Calculations on the reaction O-H* + RuO4 → O-RuO3(OH)* at a full inhibitor layer of CF3COOH (bound by CF3COOH + OH* → C2O2F3* + H2O; 3.4 per nm²), less one molecule per cell, on amorphous SiO₂ surface with an OH density of 4.1 nm⁻² (1.45 nm² slab cell, gas phase at 10 Pa) with transition-state theory on rev-vdW-DF2//r²SCAN+rVV10 (remark: not checked against measurements; one patch of a glass that a learned potential made; the product can fall back, so it assumes a further step that takes 1 s; the slab has a lower form; with estimated vibrations) yield a log10 of the net rate per site in s⁻¹ at 150 °C, for this reaction in the absence of competing ones of -22.5, a log10 of the net rate per site in s⁻¹ at 250 °C, for this reaction in the absence of competing ones of -20.6 and a log10 of the net rate per site in s⁻¹ at 350 °C, for this reaction in the absence of competing ones of -19.2.